formula, case, theory, remark, result
"freestanding Hf0.5Zr0.5O2 membrane with (100) faces and 6 cation layers, derived from the monoclinic P21/c polymorph", "ordered in alternate Hf and Zr planes, 2×1 simulation cell, zero adsorbate coverage", r²SCAN+rVV10, this method missed its lab check, "cation interlayer relaxation Δd_1,2 vs. bulk (counted from the surface inward, top and bottom averaged) -2.1 %; cation interlayer relaxation Δd_2,3 vs. bulk (counted from the surface inward, top and bottom averaged) 0.2 %; cation interlayer relaxation Δd_3,4 vs. bulk (counted from the surface inward, top and bottom averaged) -0.3 %"
"freestanding HfO2 membrane with (010) faces and 2 cation layers, derived from the monoclinic P21/c polymorph", pristine surface, r²SCAN+rVV10, this method missed its lab check; it may have no barrier to the lower form; only metastable, "cation interlayer relaxation Δd_1,2 vs. bulk (counted from the surface inward, top and bottom averaged) -5.4 %"
unsupported 4-cation-layer (100) slab cleaved from ferroelectric o-ZrO2 (Pca21), "polar axis: c, in-plane lattice: relaxed, reference area: as cut, adsorbates: none", r²SCAN+rVV10, this method missed its lab check, cation layer 1–2 spacing change vs. bulk (layer 1 on the higher-E_vac side) -4.2 %; cation layer 2–3 spacing change vs. bulk (layer 1 on the higher-E_vac side) 1.8 %; cation layer 3–4 spacing change vs. bulk (layer 1 on the higher-E_vac side) -1.4 %